Computed values

r2SCAN+rVV10 predicts that MoCl5 adsorbed on a full inhibitor layer of aniline (bound by aniline → C6H6N* + ½ H2; 2.0 per nm²) on bare W(110) (1.48 nm² cell) (remark: not checked against measurements) has a molecular adsorption energy (negative if bound) of -4.12 eV.

optB88-vdW//r2SCAN+rVV10 gives MoCl5 adsorbed on a full inhibitor layer of HCOOH (bound by HCOOH + OH* → CHO2* + H2O; 4.1 per nm²) on amorphous SiO2 with 4.1 OH/nm² (1.45 nm² cell) (remark: not checked against measurements; one patch of a glass that a learned potential made; the slab has a lower form) a molecular adsorption energy (negative if bound) of -1.03 eV.

HSE06-D3(BJ)//r2SCAN+rVV10 gives H2O adsorbed on a full inhibitor layer of CF3COOH (bound by CF3COOH + OH* → C2O2F3* + H2O; 4.2 per nm²) on amorphous HfO2 with 6.7 OH per nm² (1.19 nm² cell) (remark: r2SCAN+rVV10 missed its lab check on layers' densities and losses; one patch of a glass that a learned potential made) a molecular adsorption energy (negative if bound) of -1.13 eV.

r2SCAN+rVV10 predicts that tetrakis(dimethylamido)hafnium adsorbed on a full inhibitor layer of diethyl sulfide (bound by Et2S → C2H5S* + C2H5*; 2.5 per nm²), less one molecule per cell, on pristine Ru(0001) (1.57 nm² cell) (remark: not checked against measurements) has a molecular adsorption energy (negative if bound) of -1.27 eV.

optB88-vdW//r2SCAN+rVV10 predicts that HfCl4 adsorbed on a full inhibitor layer of trichloro(propyl)silane (bound by Si(nPr)Cl3 + H* → SiC3H7Cl2* + HCl; 2.6 per nm²) on amorphous Si3N4 surface with 4.3 NH2 nm⁻² and 4.3 NH nm⁻² (1.16 nm² cell) (remark: not checked against measurements; one patch of a glass that a learned potential made; the slab has a lower form) has a molecular adsorption energy (negative if bound) of -0.81 eV.

rev-vdW-DF2//r2SCAN+rVV10 predicts that dichlorobis(cyclopentadienyl)hafnium adsorbed on a full inhibitor layer of aniline (bound by aniline → C6H6N* + ½ H2; 5.4 per nm²) on pristine Cu(111) (1.48 nm² cell) (remark: not checked against measurements) has a molecular adsorption energy (negative if bound) of -0.42 eV.

optB88-vdW//r2SCAN+rVV10 gives bis(cyclopentadienyl)ruthenium adsorbed on a full inhibitor layer of acetic acid (bound by AcOH → C2H3O2* + ½ H2; 5.6 per nm²) on bare TiN(100) slab (1.78 nm² cell) (remark: not checked against measurements) a molecular adsorption energy (negative if bound) of -0.63 eV.

r2SCAN+rVV10 predicts that Mo(CO)6 adsorbed on a full inhibitor layer of 1,3-dimethylimidazol-2-ylidene (bound by IMe → C5H7N2* + ½ H2; 2.6 per nm²) on pristine Mo(110) (1.54 nm² cell) (remark: not checked against measurements; the adsorbed precursor has a lower state, perhaps behind a barrier) has a molecular adsorption energy (negative if bound) of -0.58 eV.